Computed values

Calculations on BaCdH$_2$O$_2$At$_2$ (space group Cm) with HSE06 yield a volume of 26 A^3/atom.
Calculations on Sr2ScTaO6 (space group P4/mmm) (on the lattice of Ba2ScTaO6) with HSE06 yield a mean NN distance of 2.182 Å and an average distance from the Sr site to its 12 nearest neighbors of 2.913 Å.
With BEEF-vdW, we obtain for K2CaTiS4 (space group P2/m) a bulk modulus B of 42 GPa.
With r²SCANh, we obtain for carbonyl sulfide (space group R3m) (at 1.5 GPa) a theoretical minimum direct band gap of 5.919 eV.
With MS-PBEl, we obtain for Sr3CaS3O (space group Amm2) an electron effective mass m* of 0.58 m_0.
With rVV10, we obtain for Ti$_3$Se$_2$S$_4$ (space group C2/m) a formation energy per atom of -1.3 eV per atom.
Calculations on CsCl-type cesium bromide with G0W0+BSE yield an index of refraction n at a wavelength of 589 nm accounting for electron-hole attraction of 1.790. Experimentally, CsBr (Pm-3m) has a refractive index of 1.67 (infrared optical material).
Calculations on Ga2B2N2SbAs (space group Cm) with MS0 yield a theoretical bandgap of 0.0 eV.
Calculations on InVSe$_2$ (space group P$\bar{6}$m2) with HSE06 (remark: without LO-TO splitting) yield a highest-frequency Γ mode without LO–TO splitting of 400 cm⁻¹.
Calculations on Ag2SnPbBr6 (space group Cm) with HSE06 yield a theoretical bandgap of 3.5 eV.
With PBEsol, we obtain for CsIBr6 (space group R-3m) (on the lattice of CsICl6) (remark: without LO-TO splitting) a highest-frequency Γ mode without LO–TO splitting of 190 cm⁻¹.
With MACE-MPA-0 (machine-learned potential), we obtain for VRuFe$_4$ (space group F$\bar{4}$3m) a volume of 12 A^3/atom.
With revTPSS, we obtain for Sn$_2$Ge$_3$Si$_3$ (space group R3m) an electronic DOS in a window of about ±0.2 eV centered on the Fermi energy of 0.042 states/eV per atom.
Calculations on Rb$_2$MgH$_4$ (space group I4/mmm) with AFQMC yield an atomization energy per atom of 2.129 eV per atom.
Calculations on In$_3$Ga$_3$Sb$_2$P$_4$ (space group Cm) (+1.6% biaxial strain in the (001) plane) with CHGNet 0.3.0+D3(BJ) (machine-learned potential) yield a volume of 25 A^3/atom.
Calculations on Sr$_2$RuH$_6$ (space group Fm$\bar{3}$m) (+3% biaxial strain in the (001) plane) with mBEEF yield an E$_{strain}$ of 7.385 meV per atom and an average in-plane stress (σ$_{xx}$ + σ$_{yy}$)/2 (tensile > 0) of 3.287 GPa.
With MS0, we obtain for InAl$_2$GaP$_2$Sb$_2$ (space group Pm) an electron effective mass m* of 0.18 m_0.
With HSE06, we obtain for RuPt (space group P4/nmm) (remark: without LO-TO splitting) a highest-frequency Γ mode without LO–TO splitting of 254 cm⁻¹.
Calculations on In$_2$TeS$_4$ (space group C2/m) (-1.5% biaxial strain in the (001) plane) with PBEsol+D3(BJ) (remark: doubtful: it relaxed to a cell whose proportions differ from the given one's by over 8%) yield a theoretical minimum direct band gap of 1.219 eV.
Calculations on Ta2Al3Co3 (space group C222) with PBEsol+DMFT yield a maximum long-time d-shell magnetic moment in the paramagnetic phase of 0.362 μB, a largest instantaneous d-electron local moment of 1.488 μB and a quasiparticle mass renormalisation of 1.316.
With SevenNet-0 (machine-learned potential), we obtain for Nb$_3$Cu$_2$ (space group I4/mmm) (remark: doubtful: it relaxed to a cell whose proportions differ from the given one's by over 8%; without LO-TO splitting) a highest-frequency Γ mode without LO–TO splitting of 187 cm⁻¹.
Calculations on Pd$_4$Mg$_3$In$_5$ (space group P$\bar{4}$3m) with PET-OMat-S (machine-learned potential) yield a formation energy per atom of -0.4 eV per atom.
Calculations on SrAg$_2$PbS$_4$ (space group I$\bar{4}$2m) (-0.75% uniaxial strain along [100]) with PBEsol yield an electronic DOS in a window of about ±0.2 eV centered on the Fermi energy of 0.525 states/eV per atom, an E$_{strain}$ of 0.305 meV per atom and a longitudinal stress in uniaxial tension (+) or compression (−) of -0.592 GPa.
With HSE06, we obtain for Ca$_2$Mg$_3$Ga (space group R$\bar{3}$m) an electronic DOS in a window of about ±0.4 eV centered on the Fermi energy of 0.499 states/eV per atom.